We ran r2SCAN-L on Ga3Al2N2P3 [R3m] and found that its energy of formation is -0.43 eV per atom.

When Eu2PdCuP2 [P-6m2] is calculated with HSE06, the energy of formation is -1.07 eV per atom.

When Zr₂SbS [R3m] is calculated with HSE12s+SOC, the volume is 20.5 Å³ per atom.

We ran vdW-DF-cx on RuIr₄ [I4/m] and found that its density of states within about 0.4 eV of the Fermi level is 0.924 states/eV per atom.

We ran HSE06 on Cd5S3Se2 [I-4m2] (+1% uniaxial strain along [001]) and found that its volume is 26.9 Å³ per atom.

When Au₂IrAg₃ [P4/mmm] is calculated with r2SCAN, the density of states within about 0.2 eV of the Fermi level is 0.622 states/eV per atom, the Drude plasma energy (mean over directions) is 6.216 eV, the Drude plasma energy (in the basal plane) is 7.171 eV, the Drude plasma energy (along c) is 3.615 eV, the resistivity times mean free path, ρλ (mean over directions) is 9.680 10⁻¹⁶ Ω m² and the resistivity times mean free path, ρλ (in the basal plane) is 7.447 10⁻¹⁶ Ω m².

When Ba₂N₂I [C2/c] (on the lattice of Ba2N2Br) is calculated with r2SCAN+SOC, the density of states within about 0.2 eV of the Fermi level is 0.429 states/eV per atom.

When B₄N₃P [Pm] is calculated with PBEsol, the energy of formation is -0.65 eV per atom.